DFT results

compound; system; theory; remark; ruthenium 3d5/2 electron binding energy below the Fermi level after calibration against a single experimental peak [eV]; ruthenium 3d5/2 core-electron binding energy shift (ΔCEBE) from the same level in the substrate [eV]
bare Ru(0001); "surface Ru atom (bonded to 9 Ru, and to Mo of the adsorbate; level with the adsorbate-free surface's top heavy atom) beside the adsorbed product of the step MoCl5 → MoCl4* + Cl*, coverage 0.99 per nm²"; RPBE ΔSCF on r2SCAN+rVV10 geometries; "its lab check passed, but had no case like this; the product may have lower forms"; 279.98; -0.02